Computed values

Crystal & Symmetry & System & Theory & Remark & Result \\
\hline
hexagonal MoP & P$\bar{6}$m2, no. 187 & vacancy-mediated migration of Ni, Mo-site substitutional–vacancy pair, vacancy also on the Mo site & RPBE on r2SCAN geometries & not checked against measurements; activation energies built on it missed their lab check & migration barrier within the (001) plane 3.56 eV; upper bound on the 3D migration barrier 4.85 eV; highest saddle-point energy for solute jumps, relative to the most stable solute–vacancy pair 0.57 eV \\
hydroxylated α-phase Al$_{2}$O$_{3}$(0001) at 15.3 bridging OH per nm² & - & reaction O-H* + PCl3 → O-PCl2* + HCl (first ligand exchange), 1.37 nm² surface cell & r2SCAN+rVV10 & - & ε$_{HOMO}$ of the starting slab relative to the vacuum level -5.57 eV; slab LUMO energy relative to vacuum before the reaction step -0.60 eV; ε$_{HOMO}$ of the product slab relative to the vacuum level after removal of any volatile product -6.35 eV; E$_{LUMO}$ of the reacted slab vs. vacuum (any gas-phase product removed) -1.84 eV \\
β-Si3N4(0001) with 6.0 NH2 and 6.0 NH per nm² & - & etch step (*N)2(*NH)Si(OCH3) + H2O(g) → (*N)2(*NH)Si(OH) + CH3OH(g) (H2O replacing OCH3), 1.50 nm² cell & RPBE//r2SCAN+rVV10 & r2SCAN+rVV10 missed its lab check on barriers; a lower path may exist & E$_{a}$ (from the adsorbed state) 2.55 eV; relative TS energy (separated reactants = 0) 2.43 eV; reverse barrier from the adsorbed products 3.04 eV \\
bare β-Ga$_{2}$O$_{3}$(010) & - & ordered monolayer of the sulfonic acid C8H18O3S (R-SO3H → RSO3* + H*, R = octyl, H* on a surface anion), areal density 1.46 nm⁻², 1-molecule supercell & BEEF-vdW on rev-vdW-DF2 geometries & this kind of calculation missed its lab check; such changes were mostly too negative & ΔΦ (vacuum level shift, no band bending) -0.71 eV \\
cubic RuSi & Pm$\bar{3}$m, no. 221 & V_Si–I complex & PBEsol on rescaled r2SCAN geometries & not checked against measurements; the small cell strains the interstitial, raising its energy & log10 of the vacancy concentration per host atom required to trap 50% of the I at 100 °C -89.9; log10 of the vacancy concentration per host atom required to trap 50% of the I at 400 °C -49.3; log10 of the vacancy concentration per host atom required to trap 50% of the I at 800 °C -30.5 \\
c-CH$_{2}$CH$_{2}$CH$_{2}$CH$_{2}$CH$_{2}$CH/Ir(100) & - & - & RPBE//rev-vdW-DF2 & the same calculation in rev-vdW-DF2 missed its lab check & formation energy w.r.t. CH$_{4}$(g) + H$_{2}$(g) 5.62 eV \\
Si3N4 on the polar faces of GaN & - & N atom (bonded to 3 Si at 1.71 to 1.83 Å; 4.8 Å from the defect's centre; 5.3 Å into the amorphous Si3N4 from the interface at the N face (000-1) of GaN) at an N vacancy (charge -1; 5.1 Å into the amorphous Si3N4 from the interface at the Ga face (0001) of GaN) in a stack & HSE06 ΔSCF & atoms' shifts narrowly missed their lab check; one small model of the interface; includes a wider rearrangement of the stack; atoms move off their sites; a lower structure may be missing; includes this model's interface dipole & E$_{B}$(N 1s) − ⟨E$_{B}$⟩(N 1s inside defect-free GaN) -0.36 eV \\
Si–Si bond cleavage in the SiGe cluster model Si(OH)$_{3}$-Si(SiH$_{3}$)$_{2}$GeH$_{3}$ by OH⁻ in aqueous solution & - & 3 additional explicit water molecules, 1 M etchant, associative mechanism & LC-ωPBE-D3(BJ)/SMD//B3LYP-D4 & this method missed its lab check & ΔG‡ at 25 °C (maximum rise in G from the reactants or any prior minimum) 56.7 kJ/mol; log10 of the Eyring rate constant per bond (s⁻¹) at 25 °C and 1 M etchant 2.9 \\